Simulation summary

Compound & Symmetry & Case & Functional & Remark & Result \\
\hline
KNa2VO4 & I-42m, No. 121 & (100) slab, t_film = 11.5 Å & HSE06 & - & E_surf 0.5 J/m² \\
Sr2SeBr2 & - & S substituting for Br in a sheet, 1 in 14 & HSE03 & doubtful & conduction band minimum below the vacuum level 5.8 eV \\